Calculated properties

hydroxylated α-Al2O3(0001) surface with 15.3 bridging OH groups per nm², Al atom (in CH3AlClO3; bonded to O and Cl, and to 3 O of the surface) of the adsorbed product of the step O-AlMeCl* + O3 → O-AlCl(OOOMe)* (earlier: AlMe2Cl monomer binds at O-H and loses Me as CH4), coverage 0.73 per nm² | r2SCAN+rVV10 (remark: the product may have lower forms) | d(Al–O): 1.87 Å | d(Al–Cl): 2.31 Å | distance from Al to the nearest surface O atom: 1.73 Å | d_max(Al–O) to the surface: 1.94 Å | height above the topmost non-hydrogen atom of the adsorbate-free surface: 0.9 Å